Crystal	Symmetry	Case	Theory	Remark	Ionization potential [eV]
Cd2Hg2SSe3	P3m1	(11-20) surface, 6.4 Å film	GGA-PBEsol	-	5.7
Ag1 Cu1 Sn1 Te3	P21/m, no. 11	(010) facet, 6.4 Å thin film	HISS	doubtful: this k-mesh is coarse for a metal	5.4
cubic CaZrF6	Fm-3m	(110) surface, 12.0 Å film	r²SCAN	-	9.2
Be1 Mg1 Se2	Cm, no. 8	(010) facet, 5.8 Å thin film	r2SCAN+D3(BJ)-ATM	-	6.2
Ag2 As1 Na1 O4	I-42m, no. 121	(100) facet, 4.9 Å thin film	r²SCAN	-	4.8
Ba1 Mg2 S3	Immm, no. 71	(010) facet, 10.3 Å thin film	WC	-	4.7
ordered MgS0.5Se0.5	I-42d, no. 122	(110) facet, 12.3 Å thin film	GGA-PBEsol	-	6.3
Sc1 Te3 Y1	P21/m, no. 11	(010) facet, 6.3 Å thin film	r²SCAN	-	5.2
Al1 Ga5 N3 Sb3	Cm, no. 8	(010) facet, 5.6 Å thin film	r2SCAN+D3(BJ)+SOC	-	5.1
I4 Mg1 V1	P2/m, no. 10	isolated sheet, 2-layer slab	rVV10	-	4.8
Ca2SiS4	Fddd	(001) surface, 11.2 Å film	r²SCAN	-	6.3
NaAlP2Se6	-	sheet	GGA-PBEsol	-	6.1